DFT results

Compound  Space group  System  expt.  Method  Remark  Result
Cr3Si  Pm-3n  -3.6% biaxial strain in the (110) plane  unstrained Cr3Si (A15, Pm-3n): band gap = 0 eV (metallic, no gap)  v2-sregTM  -  computed energy band gap 0.00 eV
KRbCsP  F-43m, No. 216  -  -  LDA  -  electron effective mass 0.13 m_e
Ba<sub>5</sub>Te<sub>3</sub>SSe  Cm, No. 8  -  -  r²SCAN  -  average volume per atom 40.2 A^3/atom
PtCo3  Pm-3m  -  -  EAM (force field)  without LO-TO splitting  top zone-centre optical mode 278 cm^-1
In3Al2P2As3  R3m  -  -  PET-OMat-S+D3(BJ) (machine-learned potential)  without LO-TO splitting  top zone-centre optical mode 436 cm^-1
Al2Tl2TeSe3  P3m1  -  -  MACE-MPA-0 (machine-learned potential)  -  ΔH<sub>f</sub> -0.59 eV atom⁻¹
Sc4Ru3In  P4/mmm  -  -  PBEsol  -  elastic tensor component C<sub>33</sub> 179.3 GPa; elastic tensor component C<sub>44</sub> 53.99 GPa; Poisson's ratio (Hill) 0.324; polycrystalline longitudinal elastic wave velocity v<sub>l</sub> 5.304 km s⁻¹; polycrystalline shear wave velocity 2.709 km s⁻¹; θ<sub>D</sub> from the mean sound velocity 350.2 K
GaHgS<sub>2</sub>  I4/mcm, No. 140  -  -  PBEsol  -  ΔH<sub>f</sub> -0.41 eV atom⁻¹